MgPd6Te2 [P-62m]; r2SCAN; Fermi-level DOS projected onto Pd 4d orbitals (per eV per Pd atom): 0.30; Fermi-level DOS projected onto Te 5s orbitals (per eV per Te atom): 0.097; Fermi-level DOS projected onto Te 5p orbitals (per eV per Te atom): 0.53
Y2CuAl [Fm-3m]; r2SCAN; Fermi-level DOS projected onto Y 4d orbitals (per eV per Y atom): 0.96; Fermi-level DOS projected onto Cu 3d orbitals (per eV per Cu atom): 0.15; Fermi-level DOS projected onto Al 3p orbitals (per eV per Al atom): 0.26
AgLa4 [I4/mmm]; r2SCAN; Fermi-level DOS projected onto La 5d orbitals (per eV per La atom): 0.81; Fermi-level DOS projected onto La 4f orbitals (per eV per La atom): 0.093; Fermi-level DOS projected onto Ag 4d orbitals (per eV per Ag atom): 0.051
CaLaIn2 [P4/mmm]; r2SCAN; Fermi-level DOS projected onto Ca 3d orbitals (per eV per Ca atom): 0.27; Fermi-level DOS projected onto La 5d orbitals (per eV per La atom): 0.77; Fermi-level DOS projected onto La 4f orbitals (per eV per La atom): 0.096; Fermi-level DOS projected onto In 5s orbitals (per eV per In atom): 0.040; Fermi-level DOS projected onto In 5p orbitals (per eV per In atom): 0.39
Y4BS3 [Cmmm]; r2SCAN; Fermi-level DOS projected onto Y 4d orbitals (per eV per Y atom): 0.37; Fermi-level DOS projected onto B 2p orbitals (per eV per B atom): 0.26; Fermi-level DOS projected onto S 3p orbitals (per eV per S atom): 0.054
Al5Co6Fe [Cmmm]; r2SCAN; Fermi-level DOS projected onto Fe 3d orbitals (per eV per Fe atom): 0.22; Fermi-level DOS projected onto Co 3d orbitals (per eV per Co atom): 0.39; Fermi-level DOS projected onto Al 3p orbitals (per eV per Al atom): 0.13
SnMg2La5 [I4/mmm]; r2SCAN; Fermi-level DOS projected onto La 5d orbitals (per eV per La atom): 1.22; Fermi-level DOS projected onto La 4f orbitals (per eV per La atom): 0.12; Fermi-level DOS projected onto Sn 5s orbitals (per eV per Sn atom): 0.009; Fermi-level DOS projected onto Sn 5p orbitals (per eV per Sn atom): 0.33
Ag2Ca3Ba2 [C2/m]; r2SCAN; Fermi-level DOS projected onto Ba 5d orbitals (per eV per Ba atom): 1.01; Fermi-level DOS projected onto Ca 3d orbitals (per eV per Ca atom): 0.48; Fermi-level DOS projected onto Ag 4d orbitals (per eV per Ag atom): 0.023
TcUS3 [Pnma]; r2SCAN; Fermi-level DOS projected onto U 6d orbitals (per eV per U atom): 0.077; Fermi-level DOS projected onto U 5f orbitals (per eV per U atom): 1.02; Fermi-level DOS projected onto Tc 4d orbitals (per eV per Tc atom): 0.89; Fermi-level DOS projected onto S 3p orbitals (per eV per S atom): 0.059
Zr2AlSi [Pmmn]; r2SCAN; Fermi-level DOS projected onto Zr 4d orbitals (per eV per Zr atom): 0.81; Fermi-level DOS projected onto Al 3p orbitals (per eV per Al atom): 0.11; Fermi-level DOS projected onto Si 3p orbitals (per eV per Si atom): 0.058
FeMnCr2 [Pmmm]; r2SCAN; Fermi-level DOS projected onto Cr 3d orbitals (per eV per Cr atom): 0.46; Fermi-level DOS projected onto Mn 3d orbitals (per eV per Mn atom): 0.21; Fermi-level DOS projected onto Fe 3d orbitals (per eV per Fe atom): 1.14
InCo2MnC [P4/mmm]; r2SCAN; Fermi-level DOS projected onto Mn 3d orbitals (per eV per Mn atom): 0.49; Fermi-level DOS projected onto Co 3d orbitals (per eV per Co atom): 0.53; Fermi-level DOS projected onto In 5s orbitals (per eV per In atom): 0.035; Fermi-level DOS projected onto In 5p orbitals (per eV per In atom): 0.13; Fermi-level DOS projected onto C 2p orbitals (per eV per C atom): 0.089
Pt4Fe3Nb2 [C2/m]; r2SCAN; Fermi-level DOS projected onto Nb 4d orbitals (per eV per Nb atom): 0.78; Fermi-level DOS projected onto Fe 3d orbitals (per eV per Fe atom): 0.70; Fermi-level DOS projected onto Pt 5d orbitals (per eV per Pt atom): 0.26
InNi2Tm4Ge4 [C2/m]; r2SCAN; Fermi-level DOS projected onto Tm 5d orbitals (per eV per Tm atom): 0.32; Fermi-level DOS projected onto Ni 3d orbitals (per eV per Ni atom): 0.39; Fermi-level DOS projected onto In 5s orbitals (per eV per In atom): 0.013; Fermi-level DOS projected onto In 5p orbitals (per eV per In atom): 0.14; Fermi-level DOS projected onto Ge 4s orbitals (per eV per Ge atom): 0.012; Fermi-level DOS projected onto Ge 4p orbitals (per eV per Ge atom): 0.16
Al6Cu6Ca [Immm]; r2SCAN; Fermi-level DOS projected onto Ca 3d orbitals (per eV per Ca atom): 0.48; Fermi-level DOS projected onto Cu 3d orbitals (per eV per Cu atom): 0.097; Fermi-level DOS projected onto Al 3p orbitals (per eV per Al atom): 0.28
Ni9SrP5 [P63/mmc]; r2SCAN; Fermi-level DOS projected onto Sr 4d orbitals (per eV per Sr atom): 0.48; Fermi-level DOS projected onto Ni 3d orbitals (per eV per Ni atom): 0.58; Fermi-level DOS projected onto P 3p orbitals (per eV per P atom): 0.37